Measurements on BeSiN2 (Pna21) find a density of 3.24 g/cm³ (298 K, X-ray).
Task: estimate the r2SCAN result for orthorhombic BeSiN2 (Pna2_1).
Answer: density 3.24 g/cm³, energy above competing phases -145 meV/atom and cohesive energy 5.90 eV/atom

Q: What does r2SCAN give for orthorhombic Ca6Cd2As2S5 (Cmmm)?
A: The density is 3.50 g/cm³, the energy above competing phases is 126 meV/atom and the cohesive energy is 4.11 eV/atom.

Task: estimate the r2SCAN result for orthorhombic Ti2CrSi6 (C222).
Answer: density 4.41 g/cm³, energy above competing phases 61 meV/atom, cohesive energy 4.93 eV/atom and states at Fermi level 0.23 per eV per atom

Task: estimate the PBEsol result for tetragonal Al47PbSi16 (I4/mmm).
Answer: density 3.14 g/cm³, energy above competing phases 103 meV/atom and states at Fermi level 0.39 per eV per atom

Q: What does r2SCAN give for rhombohedral Hf3Hg2C2 (R-3m)?
A: The density is 13.79 g/cm³, the energy above competing phases is -5 meV/atom, the cohesive energy is 5.78 eV/atom and the states at Fermi level is 0.22 per eV per atom.

Q: What does r2SCAN give for monoclinic BaLa2Hf6N9 (C2/m)?
A: The density is 10.88 g/cm³, the energy above competing phases is 34 meV/atom, the cohesive energy is 6.82 eV/atom and the states at Fermi level is 0.29 per eV per atom.

Q: What does r2SCANh give for triclinic PbGe51 (P1)?
A: The density is 5.44 g/cm³ and the energy above competing phases is 62 meV/atom.

Q: What does r2SCAN give for tetragonal NaSrTiTaN4 (P4/nmm)?
A: The density is 5.54 g/cm³, the energy above competing phases is 65 meV/atom and the cohesive energy is 5.63 eV/atom.

Task: estimate the HSE06 result for orthorhombic Bi12Ga11BO48 (Cmmm).
Answer: density 8.14 g/cm³ and energy above competing phases 203 meV/atom

Task: estimate the r2SCAN result for hexagonal Y3Ge5 (P-62c).
Answer: density 6.09 g/cm³, energy above competing phases 0 meV/atom, cohesive energy 4.74 eV/atom and states at Fermi level 0.22 per eV per atom

Q: What does r2SCAN+rVV10 give for rhombohedral Na2Sr3YCuZn4Si5 (R3m)?
A: The density is 4.12 g/cm³, the energy above competing phases is 43 meV/atom, the cohesive energy is 3.39 eV/atom and the states at Fermi level is 0.20 per eV per atom.

Q: What does r2SCAN give for monoclinic GdTiTaO6 (P2_1/c)?
A: The density is 7.46 g/cm³, the energy above competing phases is -11 meV/atom and the cohesive energy is 7.21 eV/atom.

Q: What does r2SCAN give for NaNi2Ge2 (I4/mmm)?
A: The density is 6.01 g/cm³, the energy above competing phases is 39 meV/atom, the cohesive energy is 3.85 eV/atom and the states at Fermi level is 0.58 per eV per atom.

Q: What does r2SCAN+rVV10 give for hexagonal MnTa3S6 (P6_3/mcm)?
A: The density is 7.29 g/cm³, the energy above competing phases is -8 meV/atom, the cohesive energy is 5.99 eV/atom and the states at Fermi level is 0.27 per eV per atom.

Q: What does r2SCAN give for rhombohedral ordered In0.5Al0.5BO3 (R-3)?
A: The density is 4.72 g/cm³, the energy above competing phases is -7 meV/atom and the cohesive energy is 6.17 eV/atom.

Q: What does r2SCAN give for tetragonal TiVB3 (I4_1/amd) (non-spin-polarized)?
A: The density is 5.03 g/cm³, the cohesive energy is 6.57 eV/atom and the states at Fermi level is 0.182 per eV per atom.